{"formula": "zinc-blende SiGe", "case": "pair made of B at the Ge position and the Si vacancy, an ordered alloy, charge 0, spin 1/2, about Cs symmetry, nucleus: Ge with 3 Si at 2.39 to 2.40 Å, with the most spin", "xc": "r2SCAN on HSE06 geometries", "remark": "the isotropic part lacks core polarization", "isotropic ⁷³Ge hyperfine constant [MHz]": -141, "uniaxial part (A∥ − A_iso)/2 of the Ge-73 hyperfine tensor [MHz]": -20.1}